PET-OMat-S (machine-learned potential) predicts that ordered MnSi0.5Ge0.5 (space group P21) has a ΔH_mix relative to MnSi (P213) and MnGe (P213) of 40.39 meV per atom.